{"formula": "tetragonal intermetallic Sc₅Mg₄Cu", "sg": "P4/mmm", "xc": "r2SCAN", "density of states at the Fermi level [per eV per atom]": 0.81}
{"formula": "orthorhombic TlGaGeTe₃", "sg": "Cmcm", "xc": "r2SCAN+rVV10", "perceptual lightness L*": 77, "a* (CIELAB colour)": 1, "CIE b*": -6, "C* value in CIELAB color space": 6}
{"formula": "triclinic C₆H₂N₂S₂", "sg": "P1̄", "xc": "r2SCAN with spin–orbit coupling", "hole-band spin splitting [meV]": 0.00, "linear-in-k valence-band spin-splitting parameter [eV Å]": 0.00, "CB spin splitting [meV]": 0.00, "spin-splitting coefficient αCB [eV Å]": 0.00}
{"formula": "monoclinic NaTa(AsO₄)₂", "sg": "C2/m", "xc": "r2SCAN", "hole effective mass along the b axis [m₀]": 1.4, "effective hole mass along a direction tilted 11° from the normal to the a–b plane [m₀]": 14}
{"formula": "orthorhombic rubidium magnesium zinc phosphide (Rb₂MgZnP₂)", "sg": "Ibam", "xc": "r2SCAN with spin–orbit coupling", "r2SCAN gap with SOC [eV]": 1.40}
{"formula": "monoclinic intermetallic SrMnAl₁₁", "sg": "C2/m", "xc": "r2SCAN", "elastic stiffness C11 [GPa]": 143, "elastic stiffness C12 [GPa]": 39.6, "elastic stiffness C13 [GPa]": 49.0, "elastic stiffness C22 [GPa]": 142, "elastic stiffness C23 [GPa]": 49.7, "elastic stiffness C33 [GPa]": 92.9}
{"formula": "Ag2HgI4", "sg": "I-4", "xc": "r2SCAN+rVV10", "elastic stiffness C11 [GPa]": 24.5, "elastic stiffness C12 [GPa]": 19.1, "elastic stiffness C13 [GPa]": 17.3, "elastic stiffness C33 [GPa]": 22.5, "elastic stiffness C44 [GPa]": 7.7, "elastic stiffness C66 [GPa]": 9.2}
{"formula": "cubic intermetallic MnFeRuAl", "sg": "F4̄3m", "xc": "r2SCAN", "elastic stiffness C11 [GPa]": 195, "elastic stiffness C12 [GPa]": 133, "elastic stiffness C44 [GPa]": 135}
{"formula": "hexagonal intermetallic SrMg₃Pd₂", "sg": "P6/mmm", "xc": "r2SCAN", "plasma frequency [eV]": 4.81, "√⟨v_F²⟩ [×10⁵ m/s]": 6.44, "bulk resistivity × electron mean free path [×10⁻¹⁶ Ω m²]": 14.8, "lowest free-carrier plasma energy [eV]": 4.09, "largest principal value of ωp [eV]": 6.00, "best-axis ρλ [×10⁻¹⁶ Ω m²]": 10.1}
{"formula": "Zn2P4O12·8H2O", "sg": "P-1", "xc": "r2SCAN", "Pugh's ratio B/G": 2.30, "speed of sound (longitudinal) [km/s]": 4.95, "shear-wave speed cs [km/s]": 2.60, "mean sound velocity vm [km/s]": 2.91, "Debye temp. [K]": 407, "minimum phonon thermal conductivity [W m⁻¹ K⁻¹]": 1.3}
{"formula": "hexagonal intermetallic HfBe₅", "sg": "P6/mmm", "xc": "r2SCAN", "DOS(EF) (with SOC) [per eV per atom]": 0.25, "cohesive energy including spin-orbit coupling [eV atom⁻¹]": 4.42}
{"formula": "tetragonal neptunium chloride (NpCl₄)", "sg": "I4₁/amd", "xc": "r2SCAN+U", "magnetic moment [Bohr magnetons per atom]": 0.60}